DFT results

orthorhombic Y$_2$Ag$_4$Al$_3$ (space group Fmmm)
functional: DFT-r2SCAN
plasma frequency ω$_p$: 4.29 eV
rms electron group velocity at E$_F$: 6.38 ×10⁵ m/s
interconnect figure of merit ρλ: 18.1 ×10⁻¹⁶ Ω m²
ω$_p$,min: 3.70 eV
largest principal plasma frequency: 4.56 eV
resistivity × MFP along the best axis: 16.2 ×10⁻¹⁶ Ω m²

tetragonal ordered LaAs$_{0.5}$P$_{0.5}$ (space group P4/mmm)
functional: r2SCAN+rVV10
volume per atom: 28.6 Å³ per atom